Simulation summary

Calculations on Sb on the Se site in ordered AgIn₀.₅Ga₀.₅SeTe in #5 (1 in every 8 substituted) with PET-OMat-S (machine-learned potential) yield a ΔE_sub of 1.3 eV.
Calculations on Pd substituting for In (site 1 of 2) in In3Te4 in R-3m (1 in 12) with HISS yield an electronic density of states near the Fermi level (within about 0.4 eV) of 0.223 states/eV per atom.
Calculations on MnCoPd2Ni8 in P-1 with r2SCAN meta-GGA yield a net magnetization of 1.0 Bohr magnetons per atom.
With WC, we obtain for the (110) facet of Sc₃PdNi₂ in #123 (t_film = 6.7 Å) (remark: doubtful: it includes the strain energy of another functional's geometry) a surface energy γ of 1.6 J/m2.
Calculations on AuRhGeSeS3 in C2/m with HSE06 hybrid DFT yield a computed bandgap energy of 1.0 eV.
Calculations on the (001) facet of ordered Ge₀.₅Si₀.₅O₂ in #113 (t_film = 16.8 Å) with revTPSS yield an electron affinity (EA) of 5.0 eV.
Calculations on NbRu3Ge2 in P4/mmm with TASK yield an electronic density of states near the Fermi level (within about 0.2 eV) of 0.547 states/eV per atom.
With N12-SX, we obtain for the (100) facet of Li₂RaGeSe₄ in #121 (t_film = 7.0 Å) an electron affinity (EA) of 3.1 eV.